Calculated properties

formula & symmetry & method & calculated smallest direct gap [eV] & hole mass (harmonic mean over directions) [m_e] & shear modulus (Hill average) [GPa] & Young's modulus (Hill average) [GPa] & elastic constant C11 [GPa] & elastic constant C12 [GPa] \\
\hline
Ac1 Br1 S1 & P4/nmm, tetragonal & hybrid DFT (HSE06) & 4.514 & 0.854 & 16.96 & 45.55 & 72.39 & 52.18 \\